Calculated properties

Crystal & Space group & System & Method & Remark & Result & lab value \\
\hline
IrRhZnAl & F-43m & - & r2SCAN & - & volume 13.3 Å³ per atom & - \\
BaSr₂Ti₃O₉ & P-3m1 & +2.4% uniaxial deformation along [11-20], cell otherwise fixed & r2SCAN & doubtful: the result may have an error that comes from the set-up or the analysis & hole mass (harmonic mean over directions) 1.242 m_e & - \\
AgAlSe₂ & P-4m2 & under biaxial strain of +1.5% in the (001) plane & HSEsol & - & onset of strong absorption (10 per μm) 3.477 eV; reflectance at 589 nm 19.90 %; refractive index at 589 nm 2.606; extinction coefficient at 589 nm 0.099; refractive index at 193 nm 2.507; extinction coefficient at 193 nm 1.615 & unstrained AgAlSe2 (chalcopyrite, I-42d): refractive index 2.47 \\
Pd₄AuCuSn₄ & Pm & +3.6% uniaxial deformation along [010], cell otherwise fixed & r2SCAN & - & density of states within about 0.2 eV of the Fermi level 0.338 states/eV per atom; energy relative to the unstrained cell 11.75 meV/atom; uniaxial stress, positive in tension 5.240 GPa & - \\